KRhSe2 [R3m], (11-20) surface, 3.8 Å film; r2SCAN; surface energy σ 0.55 J/m²